First-principles data

1. Cu(111) slab, initially bare, with O surface coverage of 27.3 atoms per square nanometre, surface unit cell of 0.66 nm²: r2SCAN+rVV10 (remark: a rebuilt layer, which a real surface needn't reach; from a provisional projection) mean oxygen–copper ICOHP for added oxygen that is 4-fold coordinated by copper and sits over 0.6 Å below at least one of those atoms -2.47 eV, mean ICOBI per O–Cu bond for added O coordinated to 4 Cu and lying more than 0.6 Å below at least one of them 0.30